DFT results

La6Y5Sc in #71 by r2SCAN => mean Bader basin volume (La) 35.7 Å³, mean Bader basin volume (Y) 33.5 Å³, mean Bader basin volume (Sc) 32.3 Å³
B2 TiCo in Pm-3m by r2SCAN => mean Bader basin volume (Ti) 9.9 Å³, mean Bader basin volume (Co) 16.8 Å³
Ba5P3 in #193 by r2SCAN+rVV10 => mean Bader basin volume (Ba) 30.5 Å³, mean Bader basin volume (P) 39.9 Å³
Ba7Sr2Ag2 in Cm by r2SCAN => mean Bader basin volume (Ba) 51.1 Å³, mean Bader basin volume (Sr) 69.2 Å³, mean Bader basin volume (Ag) 53.2 Å³
Sc8P3S4 in #12 by r2SCAN => mean Bader basin volume (Sc) 12.6 Å³, mean Bader basin volume (P) 27.8 Å³, mean Bader basin volume (S) 25.0 Å³
Ti11Sb5 in #97 by r2SCAN => mean Bader basin volume (Ti) 13.6 Å³, mean Bader basin volume (Sb) 29.0 Å³
DyNi(SO4)(OH)3 in #62 by r2SCAN+U => mean Bader basin volume (Dy) 13.3 Å³, mean Bader basin volume (Ni) 8.8 Å³, mean Bader basin volume (H) 1.9 Å³, mean Bader basin volume (S) 3.5 Å³, mean Bader basin volume (O) 14.0 Å³
BiMgF5 in P21/c by r2SCAN => mean Bader basin volume (Bi) 18.8 Å³, mean Bader basin volume (Mg) 4.5 Å³, mean Bader basin volume (F) 14.8 Å³